Relaxed structures from a DFT study of Al on Sn's site next to Sb on Sn's site in SnO2 (P42/mnm)

They can include metastable forms, forms that only their symmetry keeps from distorting, and reference structures, such as a clean host or a free molecule. Many lattices were held, and may come from another functional. Learned potentials proposed many of the starting structures, and made any amorphous part.

A supercell with the defect (1 Al, 80 O, 1 Sb and 38 Sn atoms, charge +1, net moment 1 μB), relaxed in HSE06:
120
Lattice="9.5191 -4.7596 -6.4013 -4.7596 -9.5191 6.4013 -9.5191 4.7596 -6.4013" pbc="T T T"
O 0.918 -0.914 -11.198
O 1.422 -3.301 -9.586
O -1.448 -1.434 -9.588
O -3.276 1.442 -9.589
O -3.84 -5.66 -8.011
O 3.848 -3.85 -8.003
O -0.941 -3.844 -8.009
Sn -2.368 -2.373 -8.006
Sn 2.383 -2.41 -8
O -3.826 -0.925 -7.997
O -5.685 0.916 -8.009
O 0.914 -0.887 -7.933
Sn -4.748 -9.5 -6.409
O -3.303 -8.045 -6.429
O -1.476 -6.222 -6.43
O 3.305 -6.233 -6.4
Sn -0.021 -4.774 -6.406
Sn 4.77 -4.769 -6.403
Sn -4.745 -4.75 -6.389
O -3.274 -3.27 -6.397
O 1.451 -3.321 -6.405
O 6.229 -3.308 -6.404
O -6.221 -1.456 -6.402
O -1.394 -1.397 -6.409
Sn -4.771 0.001 -6.403
O -8.09 1.439 -6.407
O -3.306 1.47 -6.411
O 0.892 -0.927 -4.865
O -5.676 -8.586 -4.797
O -0.934 -8.596 -4.799
O 3.868 -8.621 -4.8
Sn -7.14 -7.133 -4.801
Sn -2.381 -7.14 -4.806
Sn 2.366 -7.14 -4.801
Sn 7.161 -7.116 -4.804
O -3.828 -5.676 -4.802
O 0.902 -5.692 -4.8
O 5.691 -5.686 -4.798
O 3.847 -3.852 -4.8
O -5.671 -3.832 -4.8
O -0.928 -3.83 -4.807
Sn -7.144 -2.379 -4.801
Sn -2.356 -2.355 -4.792
Sn 2.386 -2.408 -4.808
O -8.587 -0.912 -4.801
O -3.816 -0.906 -4.81
O -5.679 0.924 -4.796
Sn -7.169 2.356 -4.801
O -11.02 -1.497 -3.321
O -1.49 -10.976 -3.193
Sn -4.748 -9.501 -3.204
Sn -0.023 -9.52 -3.194
Sn 4.732 -9.474 -3.155
O -3.308 -8.052 -3.169
O 1.465 -8.079 -3.202
O 6.229 -8.075 -3.22
O -6.199 -6.227 -3.19
O -1.479 -6.223 -3.179
O 3.304 -6.232 -3.202
Sn -4.745 -4.755 -3.211
Sn -0.023 -4.768 -3.199
Sn 4.765 -4.766 -3.197
Sn -9.55 -4.747 -3.218
O -8.072 -3.302 -3.207
O -3.29 -3.288 -3.201
O 1.435 -3.303 -3.21
O -6.217 -1.457 -3.202
O -1.425 -1.433 -3.203
Sn -9.566 -0.038 -3.215
Sn -4.754 -0.009 -3.203
O -3.282 1.456 -3.205
Sn -11.909 -2.374 -1.677
Sn 2.385 -11.889 -1.6
O 0.921 -10.439 -1.603
O -0.938 -8.598 -1.587
O 3.832 -8.578 -1.573
Sn -7.154 -7.112 -1.598
Sn 2.357 -7.131 -1.594
O -8.612 -5.672 -1.607
O -3.845 -5.676 -1.586
O 0.883 -5.702 -1.593
O -0.948 -3.862 -1.588
O -10.458 -3.836 -1.612
O -5.693 -3.824 -1.63
Sn -7.162 -2.372 -1.608
Sn -2.361 -2.372 -1.604
Sn 2.361 -2.393 -1.598
O -8.627 -0.935 -1.609
O -3.828 -0.93 -1.602
O 0.931 -0.905 -1.614
O -5.645 -8.589 -1.527
Sn -2.384 -7.134 -1.533
O -1.463 -10.995 -0.003
O 3.309 -10.967 -0.001
Sb -4.725 -9.484 0.012
Sn -0.015 -9.515 0.013
O 1.452 -8.064 0.005
O -10.994 -6.228 0.003
O -6.192 -6.211 0.018
Sn -9.547 -4.758 -0.006
Sn -0.051 -4.807 0.017
Sn -4.789 -4.711 -0.048
O -8.056 -3.318 0.001
O -3.292 -3.32 0.017
O -1.454 -1.44 -0.008
O -3.317 -8.084 0.098
O -1.526 -6.28 0.13
O -5.685 -8.617 1.535
O 0.914 -10.448 1.605
O -0.959 -8.595 1.592
Al -2.246 -7.271 1.621
Sn -7.173 -7.127 1.593
O -3.752 -5.783 1.597
O -8.615 -5.677 1.601
O -0.925 -3.817 1.6
O -3.275 -8.033 3.071
O -1.487 -10.981 3.19
Sn -4.718 -9.478 3.193
O -6.173 -6.23 3.166
O -5.66 -8.569 4.782
